DFT results

When a film of Na(110) on Nb₂Se₃(10-1) is calculated with r2SCAN+rVV10, the ideal work of separation (W_sep) is 0.998 J/m^2, the shortest nearest-neighbour distance across the interface is 2.81 Å and the CPD is -1.96 eV.
When a film of MoP₂(021) on Cr₅B₃(112), lattice match 2 is calculated with r2SCAN+rVV10, the ideal work of separation (W_sep) is 4.41 J/m^2, the shortest nearest-neighbour distance across the interface is 2.17 Å and the CPD is -0.234 eV.
When Pm-3m AuZn(110) on R-3m CdCN2(01-12) is calculated with r2SCAN+rVV10, the shortest nearest-neighbour distance across the interface is 2.09 Å and the interface dipole potential step ΔV is 0.606 eV.
We ran r2SCAN+rVV10 with HSE06 band edges on Ca(111) on top of La₂O₂S(0001), lattice match 2 (remark: this method failed a lab check: a barrier's change between two metals on one substrate) and found that its Schottky barrier Φn is 0.355 eV and its Schottky barrier Φp is 3.73 eV.